Calculated properties

formula & case & functional & remark & share of the conduction band edge on P [%] & spin splitting of the conduction band edge (minority minus majority) [eV] \\
\hline
HfS2 (P-3m1) with P on 1.04% of the S sites (3.1×10²⁰ cm⁻³) & bulk layered crystal, periodic array of neutral dopants, at the undoped r2SCAN+rVV10 lattice, no spin-orbit coupling & LAK on r2SCAN+rVV10 geometries & not checked against measurements & 0.1 & 0.005 \\